Simulation summary

Within r²SCAN, S substituting for P in Pd5CdP (P4/mmm) (1 in 4) is found to have a DOS near E_F (about ±0.4 eV) of 0.334 states/eV per atom.
Within HISS, a neutral Sn vacancy (site 2 of 2) in Y8Sn5Bi (I-4) (28-atom cell) is found to have a DOS near E_F (about ±0.4 eV) of 0.678 states/eV per atom.
Within PBEsol, a neutral Al vacancy (5-fold site) in Sr2Ag4ZnAl3 (P-4m2) (40-atom cell) is found to have a DOS near E_F (about ±0.4 eV) of 0.529 states/eV per atom.
A neutral N interstitial in Mg2Ni3Si (R-3m) (24-atom cell) was studied in PBEsol, where its DOS near E_F (about ±0.4 eV) equals 0.461 states/eV per atom.
Within r²SCAN, hexagonal Sc-Ru-Rh-Ga compound Sc₃RuRh₂Ga₃ (P6̄2m) is found to have a DOS near E_F (about ±0.4 eV) of 0.683 states/eV per atom.
Within r2SCAN+rVV10+SOC, a neutral interstitial C atom (Cᵢ) in trigonal yttrium hafnium nitride (Y₂HfN₃) (P3̄m1) (calculated in a cell of 24 atoms) is found to have a DOS near E_F (about ±0.4 eV) of 0.147 states/eV per atom.
Within r²SCAN, monoclinic Y-Pt-Ga compound YPtGa₄ (P2₁/m) is found to have a DOS near E_F (about ±0.4 eV) of 0.248 states/eV per atom.
Within PBEsol, trigonal barium strontium vanadium oxide (BaSr₂V₃O₉) (P3̄m1) is found to have a DOS near E_F (about ±0.4 eV) of 0.344 states/eV per atom.
A neutral Ta-site vacancy (V(Ta)) (next to 3 Al, 3 Fe, 9 Mn and 1 Ta) in trigonal Ta-Mn-Fe-Al compound Ta₃Mn₇FeAl (P3m1) (calculated in a cell of 36 atoms) was studied in r2SCAN+rVV10, where its DOS near E_F (about ±0.4 eV) equals 0.912 states/eV per atom, its spin polarization ratio near the Fermi energy equals 15.12 %, its total spin magnetic moment of the cell equals 37.45 μ_B and its maximum spin magnetic moment on a single atom equals 2.146 μ_B.
orthorhombic Nb-Rh-Ni compound NbRhNi (Amm2) was studied in LDA, where its DOS near E_F (about ±0.4 eV) equals 0.708 states/eV per atom.
A neutral Ti vacancy in TiNi4Au (F-43m) (24-atom cell) was studied in r2SCAN+rVV10, where its DOS near E_F (about ±0.4 eV) equals 0.965 states/eV per atom.
Within OFR2, a Hf substitutional on vanadium (Hf(V)) in tetragonal V-Cr-Ir compound V₄Cr₃Ir (P4/mmm) (1-in-16 replacement) is found to have a DOS near E_F (about ±0.4 eV) of 0.633 states/eV per atom.